[transition-state theory on r²SCAN+rVV10] bare Mo(110) surface, reaction C3H8N* + H2 → NMe3 + H* at a full inhibitor layer of trimethylamine (bound by NMe3 → C3H8N* + ½ H2; 3.3 per nm²), lateral cell area 1.54 nm², under 10 Pa of gas (remark: this method missed its lab check on layers' densities and losses; the loss may only thin the layer; the saddle may be that of another motion): log10 of net reaction events per site per second at 150 °C, disregarding competing reactions = -6.9, log10 of net reaction events per site per second at 250 °C, disregarding competing reactions = -3.0, log10 of net reaction events per site per second at 350 °C, disregarding competing reactions = -0.4, log10 of net reaction events per site per second at 450 °C, disregarding competing reactions = 1.4